First-principles data

At the HISS level, Ni2VPO7 (Cm) (remark: doubtful) shows a mean electron mass of 2.96 electron masses.

At the r2SCAN+SOC level, GdTeF (P4/nmm) (remark: doubtful: the gap is so narrow that the bands may be inverted) shows a mean electron mass of 0.36 electron masses.